With r2SCAN+rVV10, we obtain for HF adsorbed on a free monolayer of h-BN (coverage 0.74 per nm², intact) (remark: not checked against measurements) an adsorption energy (negative if bound) of -0.22 eV.